Calculated properties

| crystal | space group | functional | 5d-projected electron count per La site in the occupied bands | centroid of the occupied La 5d PDOS (E_F = 0) [eV] | 4f-projected electron count per La site in the occupied bands | centroid of the occupied La 4f PDOS (E_F = 0) [eV] | 5d-projected electron count per Ir site in the occupied bands | centroid of the occupied Ir 5d PDOS (E_F = 0) [eV] |
|---|---|---|---|---|---|---|---|---|
| intermetallic LaIr2Al3 | P6/mmm, #191 | DFT (r2SCAN) | 2.3 | -2.53 | 0.2 | -2.22 | 8.1 | -2.94 |